{"formula": "Zn5Hg2S5Se2", "sg": "R3m", "case": "(0001) biaxial strain, ε = +1.6%", "xc": "r2SCAN", "mean electron effective mass [electron masses]": 0.13}